* CaCdSi2O6 (C2/c): SevenNet-0 (machine-learned potential) lowest zone-centre optic mode frequency (negative when imaginary) 72.01 1/cm